Simulation summary

When a neutral S interstitial in Na2In2SiS6 (Cc) (44-atom cell, from the pure elements) is calculated with DFT (PBEsol), the E$_{form}$ is 0.85 eV. We ran DFT (PBEsol) on a neutral vacant C site (next to 1 Mo and 5 Zr) in triclinic Zr$_{3}$MoC$_{2}$N$_{2}$ (P1) (32 atoms per supercell, pure elements as reference) and found that its E$_{form}$ is 1.30 eV.